formula	space group	case	theory	result
Ba4Bi2O	I4/mmm	gap: HSE06, wavelength: 589, thickness: 500	r²SCAN with spin-orbit coupling, by independent particles and with the shift to HSE06's gap, at long wavelengths	long-wave refractive index by independent particles with spin-orbit coupling 3.13; long-wave birefringence by independent particles with spin-orbit coupling 0.224
CaCu2Se2	P-3m1	-	derived from r²SCAN and from AFQMC on cohesion (with the RPA's size correction)	cohesive energy by AFQMC per volume 0.1937 eV/Å³
Cu₄MnSe₄	P4̄3m	-	r2SCAN	volume 20 Å³/atom
BaMn₂O₁₁Ru₄	C2/c	-	HSE06	calculated least direct gap 0.23 eV
C₂Nb₂Zr	C2/c	-	r²SCAN+DMFT at 600 K with a fixed double counting	magnetic ions' share of the states at the poorer edge of the gap by DMFT, taken as 0 if there is no gap or a wide band sets it 0.00 %
B₂Rh₃Tb	P6/mmm	spin-unpolarized	r2SCAN	volume 13 Å³/atom
Ni2Nb8O15	C2/c	-	r2SCAN	density 6.49 g/cm³; energy above competing phases 236 meV/atom; cohesive energy 6.44 eV/atom
BeCaO₅Y₂	Pnma	-	r2SCAN	net magnetic moment 0.0 μB/atom
GeV₇	Pm3̄	-	r2SCAN	net magnetic moment 0.0 μB/atom
CuGdO₂	R3̄m	-	r²SCAN+U+rVV10	shear modulus 31 GPa; Young's modulus 86 GPa
BeN₄Si₂Zn	I4̄	-	diffusion Monte Carlo on cohesion (with LDA's fixed nodes)	cohesive energy by diffusion Monte Carlo 5.33 eV per atom
CGeNb₂ MAX phase	-	-	the RPA on formation and cohesion (on r²SCAN's orbitals)	cohesive energy by the RPA 6.84 eV per atom; formation energy by the RPA -0.62 eV per atom
(101̄1) Au₂Ga₂Zn surface	P6₃/mmc	-	r2SCAN	surface energy 0.8 J/m2
SrMg3GeN4	Cm	-	AFQMC on the volume (with the RPA's size correction)	bulk modulus by AFQMC 106.5 GPa; volume by AFQMC 13.17 Å³ per atom; correction by AFQMC to the volume 0.4 %
Al₇Au₃Sm	R3̄c	-	r2SCAN	density 7.78 g/cm³; energy above competing phases 5 meV/atom; states at Fermi level 0.18 per eV per atom
Zr3TiO8	I-42m	-	evGW0 from r²SCAN	least direct gap by evGW0 5.95 eV